DFT results

With DD-PBE0 on HSE06 geometries, we obtain for Al_Zr in baddeleyite (zirconium(IV) oxide) (charge 0, spin 1/2, about C1 symmetry, nucleus: O with 1 Al at 2.11 Å and 2 Zr at 2.32 to 2.34 Å, with the most spin) (remark: a lower, rearranged state exists) a ¹⁷O isotropic hyperfine coupling constant of -45.6 MHz, a ¹⁷O dipolar hyperfine coupling T (A∥ = a_iso + 2T) of -127 MHz, a ¹⁷O nuclear quadrupole coupling e²Qq/h of -14.4 MHz and a Voronoi spin population of the atom of 0.874 electrons.
With ωB97M(2) with measured sublimation enthalpies, we obtain for the reaction Rh(EtCp)(chd)(g) + 13 (CH3)2NNH2(g) → Rh(s) + 13 CH3NCH2(g) + 13 HCN(g) + 43/2 H2(g) (chd: 1,3-cyclohexadiene) (remark: the same calculation in ωB97M-V missed its lab check) a reaction enthalpy at 298 K of 17.26 eV.
With r²SCAN+rVV10, we obtain for the etch step (*N)3SiF + HCl(g) → (*N)2SiClF + *NH (HCl breaking the Si-N back bond) on amorphous Si3N4 surface bearing 4.3 fluorine atoms and 4.3 NH groups per square nanometer (site: Si, initial bonds: F 1.58 Å, N 1.73 Å, N 1.77 Å, N 1.80 Å, bond broken: 1.77 Å, cell area: 1.16 nm²) (remark: not checked against measurements; one patch of a glass that a learned potential made; one site of one small amorphous model; the surface is metastable, as it has a lower form) a ΔE_ads prior to reaction (< 0 when bound) of -0.40 eV and an E(product) − E(separated reactants) at the best site found of -1.46 eV.
Calculations on a Zn atom (bonded to 4 O at 1.90 to 2.01 Å) (the lower in coupling of 2 such) in amorphous Ga-Zn oxide (Ga:Zn = 1:5) (defect-free, quenched sample 2) with DFT-r2SCAN (remark: such values missed their lab check; a learned potential made the glass) yield a ⁶⁷Zn C_Q of -17.1 MHz and a quadrupolar asymmetry of 0.32.
Calculations on Si in place of C close to the boundary between the SiO2 film and the 4H-SiC(11-20) substrate (3.7 Å into the 4H-SiC from interface 2, at a site bonded to 4 Si, Fermi level at the VBM of 4H-SiC, against Si and graphite) with DFT-r2SCAN (remark: one site in one model; includes a wider rearrangement of the stack; not converged with the cell's size; not checked against measurements) yield a defect formation energy in charge state +1 of 3.35 eV.
Calculations on Y-substituted wurtzite AlN (16.7% cation-site substitution) (no applied stress, one SQS realization with cell contents Al40Y8N48) with r²SCAN+rVV10 yield a crystal density of 3.731 g/cm3, an effective polar phonon frequency for E ⊥ c of 600 cm^-1 and an ω_eff,∥ of the polar phonons (∥ c) of 520 cm^-1.
Calculations on N-vacancy defect near the interface between Si3N4 and Si(111) (a-Si3N4 side, 2.9 Å from interface 2, site with 3 Si nearest neighbors) with DFT-HSE06 (remark: one site in one model; includes a wider rearrangement of the stack; this method missed its lab check) yield a (+1/-1) charge transition level above the Si VBM of 0.16 eV, a separation of the Si conduction-band bottom from the +1/-1 charge-state transition level, E_CBM − ε of 0.96 eV, a (+1/-1) charge transition level above the VBM of amorphous Si3N4 of 1.49 eV and a thermodynamic transition level (+1/-1), energy below the conduction band minimum of amorphous Si3N4 of 2.95 eV.
Calculations on the Σ83 (735)[11-2] symmetric tilt grain boundary in rock-salt TiC with r²SCAN + Landauer transport (remark: this method missed its lab check on pure metals' clean boundaries) yield a RA product of 17.0 fΩ m², an average probability of electron reflection of 84.8 % and a conductance per area from the Landauer formula of 0.04989 ×10¹⁵ S/m².
With DFT-r2SCAN, we obtain for an O atom (bonded to 3 Ga; 2.26 Å from the defect) at an O vacancy holding two H (charge +2; as one H on metal and a hydroxyl; the missing O was bonded to 1 In and 2 Ga; nearest metals Ga at 2.0 Å, In at 2.0 Å, Ga at 2.5 Å, Zn at 3.5 Å and Ga at 3.5 Å) in amorphous indium gallium zinc oxide with an atomic ratio of In:Ga:Zn = 2:3:1 (remark: such values missed their lab check; a learned potential made the glass) a ¹⁷O C_Q of 5.41 MHz and a quadrupolar asymmetry of 0.39.
With LAK on r²SCAN geometries, we obtain for an O atom (bonded to 1 In and 2 Zn; 3.31 Å from the defect) at an O vacancy holding one H (charge -1; as H on metal; the missing O was bonded to 2 In and 2 Zn; nearest metals Zn at 1.8 Å, Zn at 1.9 Å, In at 2.1 Å, In at 2.5 Å and Zn at 3.6 Å) in amorphous indium gallium zinc oxide with an atomic ratio of In:Ga:Zn = 4:2:3 (remark: such values missed their lab check; a learned potential made the glass; it may ionize in a larger cell; metals trap two of the electrons, and in HSE06 such forms are almost never as stable as charge +1) a ¹⁷O C_Q of 5.19 MHz.
With ωB97M-V//ωB97X-D3(BJ), we obtain for gaseous ZnHPh (name: hydrido(phenyl)zinc) (remark: not checked against measurements; the ion is at best metastable) an adiabatic electron affinity Eea of -0.22 eV and a vertical detachment energy of the anion of 0.56 eV.
With r²SCAN+rVV10, we obtain for an N atom (in C6H6N; bonded to H and C, and to Ti of the surface) of the adsorbed product of the step OH* + aniline → NHPh* + H2O on TiO2(001) (anatase, hydroxylated, terminal OH at 4.7 nm⁻²) (0.78 nm⁻² coverage) (remark: the real surface's full reconstruction is left out; the product may have lower forms) a N-H bond distance of 1.02 Å, a N-C bond distance of 1.38 Å, a bond length between adsorbate N and surface Ti of 1.90 Å and a height along the surface normal, measured from the adsorbate-free slab's topmost heavy atom of 0.2 Å.
With RPBE on rev-vdW-DF2 geometries, we obtain for one In atom on free-standing monolayer 1H-TaS2 with two S vacancies, one in each face and as close as they can be (remark: not checked against measurements; assumes that the spin changes freely) an activation energy for penetration of the sheet from the site where it lands of 2.79 eV.
With r²SCAN ΔSCF on r²SCAN+rVV10 geometries, we obtain for a C atom (in C8H19MoN2; bonded to 3 H and C; one of 6 alike) of the adsorbed product of the step O-Mo(NtBu)2(NMe2)* → O-MoH(NtBu)2* + MeN=CH2 (earlier: Mo(NtBu)2(NMe2)2 binds at O-H and loses NMe2 as HNMe2) on low-cristobalite SiO2 (101) facet terminated by single silanols at 4.9/nm² (0.61 nm⁻² coverage) (remark: its lab check passed, but had no case like this; the product may have lower forms) a C 1s core-level binding energy (CLBE, from the surface's pre-adsorption vacuum level, aligned to one measured peak) of 289.99 eV.
Calculations on gaseous C2F5CH2OH (name: 2,2,3,3,3-pentafluoro-1-propanol) with binary-encounter-Bethe (BEB) theory on Hartree-Fock orbitals with an ωB97M-V threshold yield a maximum total electron ionization cross section σ_max of 11.0 Å².
Calculations on an O atom (bonded to 1 In, 1 Ga and 2 Zn; 3.57 Å from the defect) at interstitial H (charge +1; as a hydroxyl; nearest metals Ga at 2.4 Å, In at 2.4 Å, In at 2.7 Å, Zn at 2.8 Å and Zn at 3.0 Å) in amorphous indium gallium zinc oxide with an atomic ratio of In:Ga:Zn = 2:1:2 with LAK on r²SCAN geometries (remark: such values missed their lab check; a learned potential made the glass) yield a ¹⁷O C_Q of -1.46 MHz.
With HSE06 (partly with r²SCAN force constants) + T-matrix and Boltzmann transport, we obtain for Y_C in 4H-carborundum (P6_3mc) (RTA solution at 300 K, 4H lattice with 1·10²⁰ cm⁻³ Y_C(k) centers, off-site geometry, q = +2, 1 unpaired electron each, ignoring phonon scattering by electrons and holes) (remark: the same calculation in r2SCAN missed its lab check on dopants that give free carriers; the defect's scattering is probably a little low; leaves out scattering by the defect's spin or reorientation; from a small supercell, whose images affect the defect strongly) an upper cutoff frequency for 50% of the cumulative phonon thermal conductivity of 2.1 THz and a phonon mean-free-path threshold below which 50% of heat conduction occurs of 2200 nm.
With PBE0-D3(BJ)//ωB97X-D3(BJ), we obtain for the gas-phase bond fission of Si(GeH3)Cl3 yielding Si(GeH3)Cl2 + Cl (remark: not checked against measurements) a dissociation energy at 0 K of 4.49 eV.
With DFT (LDA), we obtain for polar orthorhombic (Pca21) HfO2 with Ce on 12.5% of the cation sites ((111) film at +2% biaxial strain, one quasi-random Hf28Ce4O64 cell) (remark: not checked against measurements) an average clamped static dielectric constant of 26.0, a static dielectric constant normal to the film at fixed strain of 24.2, a mean electronic dielectric constant of 5.51, a static dielectric constant along the long a axis at fixed strain of 22.5, a constant-strain static dielectric constant, b-axis component of 28.2 and a clamped static relative permittivity along the polar axis c of 27.3.
With PBE0-D3(BJ)//ωB97X-D3(BJ), we obtain for the gas-phase dissociative electron attachment e⁻ + IrCp(CO)(OH2) → Ir(CO)(OH2) + Cp⁻ (remark: not checked against measurements) a 0 K thermochemical limit for the reaction of 1.12 eV.
Calculations on the gas-phase dissociation RuF(NH2)⁻ → RuF + NH2⁻ with ωB97M-V//ωB97X-D3(BJ) (remark: not checked against measurements) yield a 0 K dissociation energy of 4.14 eV.
With r²SCAN+rVV10, we obtain for one Nb atom on a perfect GaSe monolayer without a substrate (where the atom settles on the sheet) (remark: this method missed its lab check) an atom-to-midplane distance of the sheet of 4.22 Å.
Calculations on layered hexagonal (held flat) Al0.67Sc0.33N with P on 8.33% of the anion sites (no applied stress, one SQS realization with cell contents Al32Sc16P4N44) with HSE06 on r²SCAN+rVV10 geometries (remark: this method missed its lab check) yield a theoretical Eg (counting any defect levels) of 1.84 eV.
With r²SCAN-D4//ωB97X-D3(BJ), we obtain for the gas-phase EI fragmentation pathway TiCl2I + e⁻ → TiClI + Cl⁺ + 2e⁻ (remark: not checked against measurements) a 0 K thermochemical limit for the reaction of 17.67 eV.